aqueous [Fe(CN)3(H2O)3]⁻, octahedral, quintet, ligand bound by 3 C; ligand, in any protonation state: cyanide by ωB97M-V/SMD//B3LYP-D4 with no outer waters (remark: a species may have a lower form) => WBI between Fe and the ligand's donor C 0.30, smallest Wiberg bond order among the Fe–OH2 bonds 0.10, max Wiberg BO for Fe–aqua bonds 0.11